DFT results

r²SCAN predicts that the indium titanium niobium nitride In2Ti2Nb2N3 (space group No. 164) has a volume of 14 Å³/atom.